| Compound | Space group | Case | Theory | Remark | Result |
|---|---|---|---|---|---|
| Li4NpO5 | I4/m | neutral O vacancy (next to 5 Li and 1 Np), 30-atom cell | B1WC | doubtful: the moment doesn't fit the electron count, so bands are partly filled on this k-mesh | computed largest spacing between adjacent energy levels near the Fermi level 1.336 eV; computed E$_{LUMO}$ − E$_{HOMO}$ 0.000 eV; net magnetic moment of the simulation cell (spin only) 4.001 μ_B; maximum atom-resolved spin moment 1.497 μ_B |
| InTiHfN | P-3m1, No. 164 | substitutional Zr impurity at the Ti site (ZrTi), 1/8 substitution | DFT (r2SCAN) | - | DOS near E$_F$ (about ±0.4 eV) 0.426 states/eV per atom |
| ZnCrTi$_2$ (110) | P4/mmm, No. 123 | thickness t = 8.7 Å | r²SCAN+rVV10 | - | workfunction 4.6 eV |
| HgGa4Sb4Te | R3m | Bi substituting for Sb (site 3 of 4), 1 in 16 | r²SCAN+D3(BJ)-ATM+SOC | - | computed E$_{LUMO}$ − E$_{HOMO}$ 0.000 eV |
| GaIn$_5$P$_3$Sb$_3$ | P3m1, No. 156 | substitutional Sn impurity at the Sb site (SnSb) (site 1 of 3), 1/9 substitution | BLYP+D3 | doubtful | net magnetic moment of the simulation cell (spin only) 0.408 μ_B; maximum atom-resolved spin moment 0.094 μ_B |
| β-TeI | C2/m | Se substituting for Te (5-fold site), 1 in 12 | DFT (LDA) | doubtful: it includes the strain energy of another functional's geometry | substitutional energy 0.1 eV |
| InRhLa$_4$ | C2/c, No. 15 | substitutional Hg impurity at the In site (HgIn), 1/4 substitution | r²SCAN+SOC | doubtful: it includes the strain energy of another functional's geometry | substitutional energy 0.0 eV |
| In$_4$Se$_3$S | Pm, No. 6 | neutral vacancy on the Se sublattice (VSe) (site 1 of 3), 32-atom cell, chemical potentials of the pure elements | r²SCAN+D3(BJ) | - | E$_{form}$ 2.5 eV |